Calculations on AlAsSiS (P3m1) with HSE06+D3 yield a mean electron effective mass of 0.56 m_e. With HISS, we obtain for Co5Al (P4/mmm) a theoretical band gap of 0.0 eV.